[DFT-r2SCAN] Fe2Al3Ti5N10 (space group P3m1, No. 156): density = 4.74 g/cm3, formation energy ΔE_cp relative to the most competing phases = 39 meV per atom, cohesive energy (E_coh) = 6.04 eV per atom, density of states at the Fermi level = 0.26 per eV per atom
[r2SCAN+rVV10] AgScS2 (space group P3m1, No. 156): density = 4.37 g/cm3, cohesive energy (E_coh) = 4.81 eV per atom
[DFT-r2SCAN] Fe2CoAs2P4 (space group Pbca): density = 6.10 g/cm3, formation energy ΔE_cp relative to the most competing phases = 50 meV per atom, cohesive energy (E_coh) = 4.06 eV per atom
[DFT-r2SCAN] Sr4La4Al6WSiO24 (space group Cmmm, No. 65): density = 6.28 g/cm3, formation energy ΔE_cp relative to the most competing phases = 47 meV per atom, cohesive energy (E_coh) = 6.49 eV per atom
[r2SCAN+rVV10] Ge5Se2 (space group Cmmm, No. 65): density = 4.79 g/cm3, formation energy ΔE_cp relative to the most competing phases = 129 meV per atom, cohesive energy (E_coh) = 3.68 eV per atom, density of states at the Fermi level = 0.07 per eV per atom
[r2SCAN+rVV10] RbGaTe2 (space group C2/m, No. 12): density = 4.66 g/cm3, cohesive energy (E_coh) = 3.04 eV per atom
[r2SCAN+U] Co2Al2GeO8 (space group C2/m, No. 12): density = 4.84 g/cm3, formation energy ΔE_cp relative to the most competing phases = 63 meV per atom
[DFT-r2SCAN] pyrochlore gadolinium hafnate: density = 8.90 g/cm3, formation energy ΔE_cp relative to the most competing phases = -1 meV per atom, cohesive energy (E_coh) = 7.49 eV per atom
[r2SCAN+rVV10] Bi2SiTe4 (space group R-3m, No. 166): density = 7.13 g/cm3, formation energy ΔE_cp relative to the most competing phases = 130 meV per atom, cohesive energy (E_coh) = 2.95 eV per atom
[r2SCAN+rVV10] Bi2O4F (space group C2/c, No. 15): density = 8.28 g/cm3, formation energy ΔE_cp relative to the most competing phases = 258 meV per atom, cohesive energy (E_coh) = 3.60 eV per atom, density of states at the Fermi level = 0.20 per eV per atom
[DFT-r2SCAN] MnCo2Ga3 (space group P4/mmm, No. 123): density = 8.52 g/cm3, formation energy ΔE_cp relative to the most competing phases = 51 meV per atom, cohesive energy (E_coh) = 3.71 eV per atom, density of states at the Fermi level = 0.44 per eV per atom
[r2SCAN+U] LaCuO3 (space group Ibca, No. 73): density = 5.91 g/cm3, formation energy ΔE_cp relative to the most competing phases = 44 meV per atom